[PET-OMat-S (machine-learned potential)] Ta₂GaC [R3m]: isotropic shear modulus μ (Hill approximation) = 106.8 GPa, Young's modulus E in the Hill approximation = 270.1 GPa, C11 = 329.3 GPa, C12 = 113.6 GPa, C13 = 134.6 GPa, C33 = 294.2 GPa
[PET-OMat-S (machine-learned potential)] V2TiO5 [Cmcm]: isotropic shear modulus μ (Hill approximation) = 66.05 GPa, Young's modulus E in the Hill approximation = 175.8 GPa, ν (Hill average) = 0.331, vL (polycrystal) = 8.086 km/s, transverse elastic wave velocity in the polycrystal = 4.065 km/s, Debye temperature (elastic) = 594.0 K
[GGA-PBEsol] In₂TeS₄ [I4/m]: isotropic shear modulus μ (Hill approximation) = 14.64 GPa, Young's modulus E in the Hill approximation = 35.44 GPa, C11 = 46.14 GPa, C12 = -4.72 GPa, C13 = 7.53 GPa, C33 = 84.71 GPa
[PET-MAD-S 1.6 (machine-learned potential)] Mg2La2Au2Si3Ge [C2]: isotropic shear modulus μ (Hill approximation) = 46.07 GPa, Young's modulus E in the Hill approximation = 116.4 GPa, ν (Hill average) = 0.263, vL (polycrystal) = 4.470 km/s, transverse elastic wave velocity in the polycrystal = 2.534 km/s, Debye temperature (elastic) = 307.5 K
[MACE-MPA-0 (machine-learned potential)] Zr₆ScGa₂P₃ [C2/m]: isotropic shear modulus μ (Hill approximation) = 45.46 GPa, Young's modulus E in the Hill approximation = 119.0 GPa, ν (Hill average) = 0.309, vL (polycrystal) = 5.370 km/s, transverse elastic wave velocity in the polycrystal = 2.822 km/s, Debye temperature (elastic) = 346.2 K
[SevenNet-0 (machine-learned potential)] CdB₂GeO₆ [R3̄]: isotropic shear modulus μ (Hill approximation) = 60.62 GPa, Young's modulus E in the Hill approximation = 158.2 GPa, C11 = 305.0 GPa, C12 = 113.9 GPa, C13 = 77.95 GPa, C33 = 151.5 GPa
[PET-OMAD-S (machine-learned potential)] CsCl-type CaPd: isotropic shear modulus μ (Hill approximation) = 18.71 GPa, Young's modulus E in the Hill approximation = 50.82 GPa, C11 = 72.58 GPa, C12 = 53.20 GPa, C44 = 29.01 GPa, ν (Hill average) = 0.358
[PET-MAD-S 1.6 (machine-learned potential)] TaVSe₅ [P1̄]: isotropic shear modulus μ (Hill approximation) = 42.12 GPa, Young's modulus E in the Hill approximation = 98.59 GPa, ν (Hill average) = 0.171, vL (polycrystal) = 3.966 km/s, transverse elastic wave velocity in the polycrystal = 2.500 km/s, Debye temperature (elastic) = 292.1 K
[MACE-MPA-0 (machine-learned potential)] CsZn₄P₂As [P4/mmm]: isotropic shear modulus μ (Hill approximation) = 15.88 GPa, Young's modulus E in the Hill approximation = 40.64 GPa, C11 = 70.06 GPa, C12 = 14.28 GPa, C13 = 18.22 GPa, C33 = 41.61 GPa
[PET-OMat-S (machine-learned potential)] ZnNiP [F4̄3m]: isotropic shear modulus μ (Hill approximation) = 28.60 GPa, Young's modulus E in the Hill approximation = 79.26 GPa, C11 = 142.8 GPa, C12 = 101.7 GPa, C44 = 35.73 GPa, ν (Hill average) = 0.386
[SevenNet-l3i5 (machine-learned potential)] Rb2NiBr5 [I4mm]: isotropic shear modulus μ (Hill approximation) = 3.70 GPa, Young's modulus E in the Hill approximation = 10.00 GPa, C11 = 16.63 GPa, C12 = 8.00 GPa, C13 = 9.46 GPa, C33 = 15.31 GPa
[EAM (force field)] Co₂Cu₂Al [I4/mmm]: isotropic shear modulus μ (Hill approximation) = 30.13 GPa, Young's modulus E in the Hill approximation = 81.70 GPa, C11 = 111.4 GPa, C12 = 97.34 GPa, C13 = 94.80 GPa, C33 = 91.58 GPa
[GGA-PBEsol] In₆P₃As₂Sb [P3m1]: isotropic shear modulus μ (Hill approximation) = 25.88 GPa, Young's modulus E in the Hill approximation = 67.47 GPa, C11 = 93.31 GPa, C12 = 43.37 GPa, C13 = 32.20 GPa, C33 = 112.5 GPa
[PET-OMAD-S+D3(BJ) (machine-learned potential)] SrTl₂O₂ [R3̄m]: isotropic shear modulus μ (Hill approximation) = 26.40 GPa, Young's modulus E in the Hill approximation = 68.48 GPa, C11 = 101.2 GPa, C12 = 44.96 GPa, C13 = 36.65 GPa, C33 = 74.93 GPa
[SevenNet-l3i5 (machine-learned potential)] AgPbTeF [P4/nmm]: isotropic shear modulus μ (Hill approximation) = 4.79 GPa, Young's modulus E in the Hill approximation = 13.85 GPa, C11 = 65.62 GPa, C12 = 26.18 GPa, C13 = 35.94 GPa, C33 = 54.23 GPa
[PET-MAD-S 1.6 (machine-learned potential)] Ca₂CdZnSe₂S₂ [C2]: isotropic shear modulus μ (Hill approximation) = 9.85 GPa, Young's modulus E in the Hill approximation = 27.61 GPa, ν (Hill average) = 0.402, vL (polycrystal) = 4.122 km/s, transverse elastic wave velocity in the polycrystal = 1.669 km/s, Debye temperature (elastic) = 184.9 K
[PET-OMat-S (machine-learned potential)] Ti₄NbWAl₆ [C2/m]: isotropic shear modulus μ (Hill approximation) = 46.25 GPa, Young's modulus E in the Hill approximation = 123.7 GPa, ν (Hill average) = 0.337, vL (polycrystal) = 5.897 km/s, transverse elastic wave velocity in the polycrystal = 2.925 km/s, Debye temperature (elastic) = 386.8 K
[SevenNet-l3i5 (machine-learned potential)] Na₂H₂SSe [Pm] (remark: doubtful: it relaxed to a cell whose proportions differ from the given one's by over 8%): isotropic shear modulus μ (Hill approximation) = 7.03 GPa, Young's modulus E in the Hill approximation = 18.26 GPa, ν (Hill average) = 0.298, vL (polycrystal) = 3.275 km/s, transverse elastic wave velocity in the polycrystal = 1.756 km/s, Debye temperature (elastic) = 217.7 K
[PET-OMat-S (machine-learned potential)] MoW₃O₁₂ [P1]: isotropic shear modulus μ (Hill approximation) = 57.06 GPa, Young's modulus E in the Hill approximation = 117.2 GPa, max. Γ phonon freq. (computed cell) = 1000 cm^-1, mixing energy relative to WO₃ and MoO₃ in the P21/c structure = 9.855 meV per atom, ν (Hill average) = 0.027, vL (polycrystal) = 4.374 km/s
[SevenNet-l3i5 (machine-learned potential)] In₂PSb [Cm]: isotropic shear modulus μ (Hill approximation) = 20.65 GPa, Young's modulus E in the Hill approximation = 53.71 GPa, max. Γ phonon freq. (computed cell) = 304.5 cm^-1, ν (Hill average) = 0.301, estimated Vickers hardness (empirical correlation) = 3.117 GPa, vL (polycrystal) = 3.779 km/s
[PET-OMat-S+D3(BJ) (machine-learned potential)] AlB₄N₅ [R3m]: isotropic shear modulus μ (Hill approximation) = 258.9 GPa, Young's modulus E in the Hill approximation = 610.8 GPa, C11 = 693.7 GPa, C12 = 146.6 GPa, C13 = 73.32 GPa, C33 = 891.9 GPa
[PET-OMAD-S (machine-learned potential)] Li4CdN2 [R-3m]: isotropic shear modulus μ (Hill approximation) = 45.31 GPa, Young's modulus E in the Hill approximation = 110.8 GPa, C11 = 125.0 GPa, C12 = 25.35 GPa, C13 = 25.31 GPa, C33 = 215.2 GPa
[AM05] CuHg2GaSe4 [I-4]: isotropic shear modulus μ (Hill approximation) = 18.06 GPa, Young's modulus E in the Hill approximation = 49.03 GPa, C11 = 73.32 GPa, C12 = 53.18 GPa, C13 = 49.32 GPa, C33 = 67.04 GPa
[GGA-PBEsol] KNaTeBr₆ [P312]: isotropic shear modulus μ (Hill approximation) = 3.23 GPa, Young's modulus E in the Hill approximation = 8.70 GPa, C11 = 17.00 GPa, C12 = 10.60 GPa, C13 = 6.74 GPa